First-principles data

Calculations on InGa3P3Sb (P3m1) with GGA-PBEsol yield an elastic tensor component C44 of 30.59 GPa, a ν (Hill average) of 0.273, a Vickers hardness H_V from an empirical formula of 5.413 GPa, a longitudinal sound velocity v_l (polycrystalline) of 4.905 km s⁻¹, a speed of sound (shear waves, polycrystal) of 2.741 km s⁻¹ and an elastic-constant Debye temperature T_D of 317.5 K.
Calculations on WSTe (R3m, no. 160) (at 2 GPa) with GW (G0W0@PBE) yield a calculated E_g^dir of 1.769 eV.
Calculations on GaTaO4 (Cmmm) with SG4 yield a calculated E_g^dir of 1.997 eV.
With GGA-PBEsol, we obtain for CuTa2CS2 (P3m1, no. 156) an intrinsic resistivity at 300 K of 40.0 μΩ cm.
Calculations on Ag2La2O5 (C2/m, no. 12) (-1.5% biaxial strain in the (100) plane) with MS0 yield a DOS near E_F (about ±0.2 eV) of 0.263 states/eV per atom.
Calculations on GaAcSrO4 (I4mm, no. 107) with GGA-PBEsol yield a lowest optical-branch frequency at the BZ center (negative for an imaginary mode) of 93.95 cm^-1, an average ε_∞ of 4.482, a directionally averaged long-wavelength refractive index of 2.117 and a Δn (n_e − n_o) of 0.014.
Calculations on InBSb2 (P-4m2, no. 115) (+2% uniaxial strain along [100]) with r2SCAN meta-GGA (remark: without LO-TO splitting) yield a highest-frequency Γ mode without LO–TO splitting of 492 cm^-1.
With HSE06 hybrid DFT, we obtain for RbZnSb (P63/mmc) (on the lattice of KZnSb) a calculated band gap E_g of 1.33 eV.